Computed values

1. corundum (alumina), nearest-neighbor La$_{\mathrm{Al}}$–C$_{\mathrm{Al}}$ pair, charge +2, spin 1/2, about C1 symmetry, nucleus: O with 3 Al at 1.79 to 1.98 Å, 2.08 Å from the atom with the most spin: DD-PBE0 on HSE06 geometries (remark: the sign means little, as η is near 1) quadrupole coupling eQVzz/h of ¹⁷O 7.18 MHz
2. baddeleyite-type hafnium oxide, nearest-neighbor H$_{\mathrm{i}}$–Ca$_{\mathrm{Hf}}$ pair, charge 0, spin 1/2, about C1 symmetry, nucleus: O with 3 Hf at 2.10 to 2.15 Å and 1 O at 2.31 Å, 2.31 Å from the atom with the most spin: r2SCAN on HSE06 geometries (remark: this charge is never the stable one) quadrupole coupling eQVzz/h of ¹⁷O -5.20 MHz, net spin on the atom (in its Voronoi cell) 0.334 electrons
3. m-zirconia, nearest-neighbor V$_{\mathrm{O}}$–Ti$_{\mathrm{Zr}}$ pair, charge -1, spin 1/2, on the O site with 3 Zr at a mean 2.09 Å, about C1 symmetry, nucleus: O with 3 Zr at 2.12 to 2.26 Å and 1 Ti at 2.18 Å, 2.18 Å from the atom with the most spin: PBEsol on HSE06 geometries (remark: the sign means little, as η is near 1) quadrupole coupling eQVzz/h of ¹⁷O 0.69 MHz
4. MgO (Fm-3m), Os on Mg's site, charge +1, spin 1/2, about D4h symmetry, nucleus: O with 1 Os at 2.07 Å and 5 Mg at 2.13 to 2.16 Å, 2.07 Å from the atom with the most spin, mean of 4 alike: r2SCAN on HSE06 geometries quadrupole coupling eQVzz/h of ¹⁷O -3.84 MHz, net spin on the atom (in its Voronoi cell) 0.058 electrons